Computed values

## Ti₃B₄ (Immm, orthorhombic)
DFT (PBEsol) results
DOS near EF (about ±0.4 eV): 0.411 states/eV per atom

## Ta₄FeP (P4/mcc, tetragonal), tungsten at the tantalum position, 1 of 16 replaced
HSE06 hybrid DFT results
DOS near EF (about ±0.4 eV): 0.492 states/eV per atom

## RuSn₂ (I4/mcm, tetragonal)
DFT (PBEsol) results
DOS near EF (about ±0.4 eV): 0.665 states/eV per atom

## Y₄Si₃ (I4̄3d, cubic), neutral interstitial oxygen atom, cell size N_atoms = 28
HSE06 hybrid DFT results
remark: doubtful: the average over energy may be far from the value at the Fermi level itself, and can even change the other way
DOS near EF (about ±0.4 eV): 0.263 states/eV per atom

## Sc8RuCu2 (P-1), neutral Sc vacancy (next to 1 Cu and 1 Ru), 33-atom cell
BEEF-vdW results
remark: doubtful: a label or description may not fit the structure that was computed
DOS near EF (about ±0.4 eV): 0.980 states/eV per atom

## ZrRh₆Ge₄ (P6̄m2, hexagonal), tin at the germanium position (6-fold site), x_Sn = 25%
r2SCAN meta-GGA results
DOS near EF (about ±0.4 eV): 0.443 states/eV per atom

## HfZr2Ti5N8 (R3m), O substituting for N (site 6 of 8), 12.5% O
PBEsol+U results
DOS near EF (about ±0.4 eV): 0.401 states/eV per atom

## Nb₃Ni₂ (I4/mmm, tetragonal), neutral nickel antisite on the niobium site (14-fold site), cell size N_atoms = 25
AM05 results
DOS near EF (about ±0.4 eV): 1.036 states/eV per atom

## BaRuIn3 (R-3m), Ag substituting for Ru, 1 in 7
HSE06 hybrid DFT results
DOS near EF (about ±0.4 eV): 0.385 states/eV per atom

## Sb2Ga2STe3Se2 (Cm)
optB88-vdW results
DOS near EF (about ±0.4 eV): 0.189 states/eV per atom

## SrPd₄Si (Pmma, orthorhombic), neutral vacancy on the silicon sublattice, cell size N_atoms = 24
OFR2 results
DOS near EF (about ±0.4 eV): 0.461 states/eV per atom

## 6H-BaFeO₃ (P6₃/mmc, hexagonal), lithium at the iron position (site 2 of 2), 1 of 6 replaced
DFT (PBEsol) results
DOS near EF (about ±0.4 eV): 0.268 states/eV per atom
near-EF spin polarization: -28.82 %
total spin magnetic moment of the cell: 16.4 μ_B
maximum atom-resolved spin moment: 3.203 μ_B